DFT (r2SCAN) predicts that a free-standing 2D crystal of TaNbCS2 has a work function φ of 5.72 eV.
revPBE predicts that the (010) surface plane of ZrP2 (zirconium diphosphide) [Pnma] (film thickness 7.0 Å) (remark: doubtful) has a work function φ of 4.31 eV.
DFT (LDA) gives the MgY2C2 (11-20) surface [P-6m2] (film thickness 3.7 Å) a work function φ of 3.21 eV.
DFT (PBE) predicts that the (100) surface plane of Pd4S (tetrapalladium sulfide) [P-42_1c] (film thickness 10.1 Å) has a work function φ of 4.69 eV.
DFT (PBE) gives the NbNiSi (110) surface [F-43m] (film thickness 9.8 Å) a work function φ of 4.65 eV.
DFT (PBEsol) predicts that the HfTiN (010) surface [Cmmm] (film thickness 11.2 Å) has a work function φ of 3.62 eV.
DFT (PBE) predicts that the (001) surface of MnP-type NiSi [Pnma] (8.3 Å film) has a work function φ of 4.51 eV. When NiSi (Pnma) is measured, the work function is 4.82 eV.
DFT (r2SCAN) predicts that the Ta2Mo3 (010) surface [Fmmm] (film thickness 9.2 Å) has a work function φ of 4.70 eV.
DFT (PBEsol) predicts that the Ti2Mo2CN (100) surface [I-4m2] (film thickness 4.2 Å) has a work function φ of 3.98 eV.
DFT (r2SCAN) gives a (0001)-oriented film of Ti (titanium) (film thickness ~14 Å) a work function φ of 4.54 eV.
DFT (r2SCAN) predicts that the Ti2CN (010) surface [Cmmm] (film thickness 10.6 Å) has a work function φ of 3.36 eV.
DFT (r2SCAN) predicts that the (010) surface of NbMo2 [Fmmm] (9.0 Å film) has a work function φ of 4.49 eV.
DFT (PBEsol) gives the TiIrSi2 (100) surface [Pmn2_1] (film thickness 5.9 Å) a work function φ of 4.68 eV.
DFT (PBE) predicts that the (001) surface of Ru [Fm-3m] (21.0 Å film) has a work function φ of 4.86 eV. Experiment gives Ru (P63/mmc) a work function of 5.52 eV ((001) face, macroscopic work function).
DFT (r2SCAN) predicts that the ThRu2Ge2 (100) surface [I4/mmm] (film thickness 4.2 Å) has a work function φ of 4.46 eV.
RPBE predicts that the HfTiGe2Si2 (100) surface [C2] (film thickness 6.6 Å) has a work function φ of 3.86 eV.